an antiparallel bilayer of GaSe-type AlTe in AbbA CbbC stacking, sites lettered from the bottom, anions in capitals
functional: optB86b-vdW
remark: not checked against measurements; sensitive to the choice of valence shells
energy relative to AbbA BaaB stacking: -0.46 meV per unit cell
interlayer spacing between the facing atomic planes: 3.457 Å

bilayer of GaSe-type In2SeTe (Se-In-In-Te from the bottom) on GaSe-type In2SeTe (Te-In-In-Se from the bottom) midway between AbbA BaaB and AbbA CbbC stacking, stacking notation starts at the bottom, capitals mark anions
functional: rev-vdW-DF2
remark: not checked against measurements; sensitive to the choice of valence shells
energy relative to AbbA BaaB stacking: 16.88 meV per unit cell
interlayer spacing between the facing atomic planes: 3.090 Å